Relaxed structures from a DFT study of the gas-phase protolysis RuCl4 + CH3CH(CH3)OH → Ru(CH3CH(CH3)O)Cl3 + HCl

They can include metastable forms and fragments. Learned potentials proposed many of the starting structures.

A free molecule (3 C, 3 Cl, 7 H, 1 O and 1 Ru atoms, singlet), relaxed in ωB97X-D3(BJ):
15
pbc="F F F"
Ru 1.257 0.914 -1.138
C 0.269 0.019 1.372
H 0.586 1 1.751
H -0.018 -0.609 2.229
H 1.137 -0.49 0.907
C -0.898 0.137 0.394
H -1.708 0.727 0.853
C -1.427 -1.208 -0.079
H -2.222 -1.066 -0.825
H -1.838 -1.776 0.77
H -0.617 -1.8 -0.537
O -0.497 0.899 -0.767
Cl 1.248 1.958 -3.077
Cl 2.142 -0.972 -1.807
Cl 2.587 2.266 -0.046

A free molecule (3 C, 3 Cl, 7 H, 1 O and 1 Ru atoms, triplet), relaxed in ωB97X-D3(BJ):
15
pbc="F F F"
Ru 1.905 -0.703 -1.229
C -2.066 -0.283 -0.03
H -2.12 -1.2 0.577
H -2.4 -0.516 -1.052
H -2.752 0.462 0.401
C -0.648 0.267 -0.038
H -0.595 1.174 -0.665
C -0.102 0.566 1.348
H -0.063 -0.352 1.954
H -0.758 1.292 1.853
H 0.908 0.995 1.292
O 0.175 -0.723 -0.697
Cl 2.035 1.456 -1.621
Cl 3.295 -1.716 -2.644
Cl 3.187 -0.718 0.552

The reactants' complex (3 C, 4 Cl, 8 H, 1 O and 1 Ru atoms, singlet), relaxed in ωB97X-D3(BJ):
17
pbc="F F F"
Ru 0.431 -0.359 -2.46
Cl 0.826 1.774 -2.278
Cl -1.566 -1.099 -2.947
Cl 1.318 -0.62 -4.475
Cl 1.786 -1.716 -1.429
C 0.037 -0.978 1.679
H 0.569 -0.773 2.62
H -1.016 -1.194 1.933
H 0.484 -1.868 1.213
C 0.13 0.225 0.755
H 1.179 0.404 0.478
C -0.476 1.492 1.338
H -0.406 2.316 0.615
H 0.059 1.78 2.257
H -1.537 1.336 1.593
O -0.529 -0.067 -0.508
H -1.289 -0.652 -0.385
